Computed values

r²SCAN+SOC run on ordered Si2.5Ge1.5C (R3m, rhombohedral), at 6 GPa finished: volume = 15.7 Å³ per atom
rigid-ion Morse (force field) run on ZrSnO4 (Cmmm, orthorhombic), at 4 GPa finished: volume = 12.2 Å³ per atom